CeLi2CsCl6 (R-3, no. 148) was studied in r2SCAN+U, where its electron density-of-states effective mass equals 27 m_e, its conduction band effective density of states Nc at 300 K equals 3.6e+21 cm^-3, its E(next same-spin CB) − E(lowest CB) equals 0.00 eV, its spin splitting between the conduction band edges equals 0.82 eV, its hole density-of-states effective mass equals 24 m_e and its VB effective density of states at 300 K equals 2.9e+21 cm^-3.

Within DFT-r2SCAN, Ga2In2Sr (I4/mmm, no. 139) is found to have an imaginary part of the dielectric constant due to interband transitions at 3 eV of 17 and an imaginary part of the dielectric constant due to interband transitions at 5 eV of 4.0.

YO2H2F (P21/m, no. 11) was studied in DFT-r2SCAN, where its Y 4d orbital occupancy per atom equals 1.1, its occupied Y 4d band center relative to the valence band maximum equals -2.83 eV, its O 2p orbital occupancy per atom equals 5.0, its occupied O 2p band center relative to the valence band maximum equals -2.19 eV, its H 1s orbital occupancy per atom equals 0.3 and its occupied H 1s band center relative to the valence band maximum equals -5.03 eV.

Within DFT-r2SCAN, Au3CuLa2 (Fmmm, no. 69) is found to have a DOS(EF) of 0.66 per eV per atom.

Within DFT-r2SCAN, Ga4Ag2Mg (Imm2, no. 44) is found to have an Ag 4d orbital occupancy per atom of 9.8, a normalized first moment of the occupied Ag 4d projected density of states about EF of -5.40 eV, a Ga 4s orbital occupancy per atom of 1.3, a normalized first moment of the occupied Ga 4s projected density of states about EF of -6.06 eV, a Ga 4p orbital occupancy per atom of 2.3 and a normalized first moment of the occupied Ga 4p projected density of states about EF of -3.53 eV.

Within r2SCAN+U, NiGeO3 (Pmma, no. 51) is found to have a hole eff. mass (b direction) of 1.4 m_e, a c-axis hole effective mass of 2.1 m_e and an effective hole mass parallel to a of 5.2 m_e.

Within r2SCAN+rVV10, US2I2 (C2/m, no. 12) is found to have an effective hole mass along a direction 4° from the a axis of 23 m_e and an effective mass of holes at 4° to the ab-plane normal of 45 m_e.

Within r2SCAN+rVV10, C8H6ClNO4 (P-1) is found to have a hole mass mh at 10 degrees from [110] of 4.6 m_e and a hole mass mh at 16 degrees from [1−11] of 12 m_e.

Ni7Er3B2 (P63/mmc, no. 194) was studied in DFT-r2SCAN, where its hyperbolic window width equals 0.00 eV and its mean imaginary part of the interband dielectric function from 800 to 2500 nm equals 46.

Within DFT-r2SCAN, CeK2Si6O15 (C2/c, no. 15) is found to have a C44 of 4.7 GPa, a C55 of 30.6 GPa, a C66 of 33.1 GPa, a C15 of 0.8 GPa, a C25 of 7.6 GPa and a C35 of -2.6 GPa.

Ir5TiSc2B2 (P4/mbm, no. 127) was studied in DFT-r2SCAN, where its B 2p orbital occupancy per atom equals 2.6 and its normalized first moment of the occupied B 2p projected density of states about EF equals -5.54 eV.

Ti3Mg2O8 (P63mc, no. 186) was studied in r2SCAN shifted to the HSE06 gap, where its direct-transition absorption onset at α = 1 × 10⁴ cm⁻¹ equals 4.51 eV, its calculated absorption threshold measured from the band-gap energy equals 0.12 eV, its direct-transition absorption onset at α = 10 × 10⁴ cm⁻¹ equals 4.64 eV, its α_dir(589 nm) equals 0.00 per μm and its limiting efficiency of a 0.5-micrometre-thick solar cell based on the direct absorption spectrum equals 0.0 %.

Pu3TlK4Se8 (R-3m, no. 166) was studied in r2SCAN+rVV10, where its average QTAIM atomic volume of K equals 21.6 Å³, its average QTAIM atomic volume of Tl equals 25.6 Å³, its average QTAIM atomic volume of Pu equals 21.3 Å³ and its average QTAIM atomic volume of Se equals 37.8 Å³.

Within DFT-r2SCAN, Ga2Pt9W (P4/mmm, no. 123) is found to have an unscreened Drude plasma frequency ħω_p of 2.63 eV, a minimum Drude plasma frequency over polarization directions of 1.84 eV, a solar absorptance of an opaque sample of 40 %, a visible transmittance T_vis at a film thickness of 10 nm of 10 %, a hyperbolic window width of 0.00 eV and a mean imaginary part of the interband dielectric function from 800 to 2500 nm of 37.

C9H11NO5 (P21, no. 4) was studied in r2SCAN+rVV10 shifted to the HSE06 gap, where its direct-transition absorption onset at α = 1 × 10⁴ cm⁻¹ equals 6.14 eV, its calculated absorption threshold measured from the band-gap energy equals 0.23 eV, its direct-transition absorption onset at α = 10 × 10⁴ cm⁻¹ equals 6.97 eV, its α_dir(589 nm) equals 0.00 per μm and its limiting efficiency of a 0.5-micrometre-thick solar cell based on the direct absorption spectrum equals 0.0 %.

Within r2SCAN+rVV10, Ti2ZrTe6 (P-31m, no. 162) is found to have a C11 of 78.8 GPa, a C12 of 19.2 GPa, a C13 of 15.1 GPa, a C33 of 35.9 GPa, a C44 of 15.1 GPa and a C15 of 5.2 GPa.

Sn5SrTe6 (C2/m, no. 12) was studied in DFT-r2SCAN, where its r2SCAN band gap before spin-orbit correction equals 0.53 eV.

Within DFT-r2SCAN, InZnON (Pca21, no. 29) is found to have a magnitude of the In quadrupole coupling constant of 163 MHz, a highest-frequency In NQR line of 27.1 MHz, a zz component of the O electric-field-gradient tensor in its principal axis system of 0.99 ×10²¹ V/m², an oxygen electric field gradient (EFG) asymmetry parameter of 0.18, a magnitude of the O quadrupole coupling constant of 0.610 MHz and a highest-frequency O NQR line of 0.182 MHz.

Within r2SCAN+rVV10 shifted to the HSE06 gap, Ga2BaCl8 (P2/c, no. 13) is found to have a zero-frequency electronic refractive index of 1.68, an ε∞ of 2.84, an index of refraction n for 589 nm light of 1.71, a birefringence in the long-wavelength limit of 0.007, a Δn at 589 nm of 0.008 and a V-number of 44.

Within r2SCAN+rVV10, TaNbS4 (Pm) is found to have a conduction-band effective mass along b of 1.2 m_e, a me* (6° from [100]) of 2.5 m_e and an electron effective mass along a direction 6° from the reciprocal axis c* of 33 m_e.

CuPt3Sc3Ge2 (P-62m, no. 189) was studied in DFT-r2SCAN, where its calculated Eg equals 0.00 eV.

Zn5Cu2Sc (Immm, no. 71) was studied in DFT-r2SCAN, where its nearest-neighbour bond length d(Cu–Zn) equals 2.44 Å and its nearest-neighbour bond length d(Sc–Cu) equals 2.82 Å.

Within DFT-r2SCAN, FeTaHf2 (P4/mmm, no. 123) is found to have a real relative permittivity (n² − k²) at 633 nm of -3.6 and an imaginary part of the dielectric function at 633 nm of 21.

Within DFT-r2SCAN, Fe3Ga (I4/mmm) is found to have a Drude plasma energy ħΩ_p of 6.23 eV, a vF,rms of 6.04 ×10⁵ m/s, a ρλ of 9.29 ×10⁻¹⁶ Ω m², an ωp,min of 6.13 eV, an ωp,max of 6.43 eV and a ρ × λ (best axis) of 9.15 ×10⁻¹⁶ Ω m².

Sc8CO3N3 (R-3m, no. 166) was studied in DFT-r2SCAN, where its zz component of the N electric-field-gradient tensor in its principal axis system equals -0.68 ×10²¹ V/m², its nitrogen electric field gradient (EFG) asymmetry parameter equals 0.86, its magnitude of the N quadrupole coupling constant equals 0.335 MHz and its highest-frequency N NQR line equals 0.323 MHz.

PtNiTi2Ge2 (Pm, no. 6) was studied in DFT-HSE06, where its calculated Eg equals 0.76 eV.

Within DFT-r2SCAN, PdCu3Zn4 (P4/mmm) is found to have a formation energy per atom of -0.22 eV per atom.

In8PtMg2 (P4/mmm, no. 123) was studied in DFT-r2SCAN, where its Drude plasma energy ħΩ_p equals 6.53 eV, its vF,rms equals 10.4 ×10⁵ m/s, its ρλ equals 12.7 ×10⁻¹⁶ Ω m², its ωp,min equals 5.60 eV, its ωp,max equals 6.95 eV and its ρ × λ (best axis) equals 11.6 ×10⁻¹⁶ Ω m².

Within DFT-r2SCAN, Np2AsH2Se (P-3m1, no. 164) is found to have a magnetic polarization J of 0.78 T and an electron spin polarisation at εF of 100 %.

Rh4BaSb12 (Im-3, no. 204) was studied in r2SCAN+rVV10, where its Sb 5p orbital occupancy per atom equals 3.3 and its normalized first moment of the occupied Sb 5p projected density of states about EF equals -3.92 eV.

Sn2RhY2 (C2/m, no. 12) was studied in DFT-r2SCAN, where its Y 4d projected DOS at the Fermi level (states/eV per Y atom) equals 0.60, its Rh 4d projected DOS at the Fermi level (states/eV per Rh atom) equals 0.40, its Sn 5s projected DOS at the Fermi level (states/eV per Sn atom) equals 0.019 and its Sn 5p projected DOS at the Fermi level (states/eV per Sn atom) equals 0.27.

ZnGaAlF6 (P312) was studied in DFT-r2SCAN, where its electron density-of-states effective mass equals 0.62 m_e, its conduction band effective density of states Nc at 300 K equals 1.2e+19 cm^-3, its energy of the next conduction band above the lowest one equals 1.58 eV, its effective mass (holes) equals 1.7 m_e, its hole density-of-states effective mass equals 2.6 m_e and its VB effective density of states at 300 K equals 1e+20 cm^-3.